gas-phase reaction AsH2(OSiMe3) → AsH + SiMe3(OH) | transition-state theory on r2SCAN-D4//PBE0-D3(BJ) (remark: not checked against measurements; the products need a change of spin) | log10[k∞(200 °C)/s⁻¹]: -9.7 | log10[k∞(300 °C)/s⁻¹]: -5.7 | log10[k∞(400 °C)/s⁻¹]: -2.8
the gas-phase reaction SiH3(NHiPr) → SiH2 + iPrNH2 | transition-state theory on CCSD(T)//PBE0-D3(BJ) (remark: not checked against measurements) | log10[k∞(200 °C)/s⁻¹]: -18.9 | log10[k∞(300 °C)/s⁻¹]: -13.3 | log10[k∞(400 °C)/s⁻¹]: -9.4
the gas-phase reaction Hf(OiPr)4 → HfH(OiPr)3 + Me2CO | transition-state theory on ωB97M(2)//PBE0-D3(BJ) (remark: not checked against measurements; the saddle lies below the separated products) | log10[k∞(200 °C)/s⁻¹]: -7.8 | log10[k∞(300 °C)/s⁻¹]: -4.2 | log10[k∞(400 °C)/s⁻¹]: -1.7
gas-phase reaction GaMe2(NHiPr) → GaMe2(NH2) + propene | transition-state theory on CCSD(T)//PBE0-D3(BJ) (remark: not checked against measurements) | log10[k∞(200 °C)/s⁻¹]: -19.9 | log10[k∞(300 °C)/s⁻¹]: -14.1 | log10[k∞(400 °C)/s⁻¹]: -10.0
gas-phase reaction Zr(MeCp)(OiPr)3 → Zr(MeCp)H(OiPr)2 + Me2CO | transition-state theory on PBE0-D3(BJ)//ωB97M-V (remark: not checked against measurements; the saddle lies below the separated products) | log10[k∞(200 °C)/s⁻¹]: -9.4 | log10[k∞(300 °C)/s⁻¹]: -5.6 | log10[k∞(400 °C)/s⁻¹]: -2.9
gas-phase reaction Mo(NEt2)5 → MoH(NEt2)4 + EtN=CHMe | transition-state theory on PBE0-D3(BJ) (remark: not checked against measurements) | log10[k∞(200 °C)/s⁻¹]: -5.4 | log10[k∞(300 °C)/s⁻¹]: -2.1 | log10[k∞(400 °C)/s⁻¹]: 0.2
the gas-phase reaction ZnMe(NiPr2) → ZnMe(NHiPr) + propene | transition-state theory on ωB97M-V//PBE0-D3(BJ) (remark: not checked against measurements) | log10[k∞(200 °C)/s⁻¹]: -15.6 | log10[k∞(300 °C)/s⁻¹]: -10.6 | log10[k∞(400 °C)/s⁻¹]: -7.0
gas-phase reaction GeMe3(vinyl) → GeHMe3 + C2H2 | transition-state theory on ωB97M-V//PBE0-D3(BJ) (remark: not checked against measurements) | log10[k∞(200 °C)/s⁻¹]: -26.0 | log10[k∞(300 °C)/s⁻¹]: -19.1 | log10[k∞(400 °C)/s⁻¹]: -14.2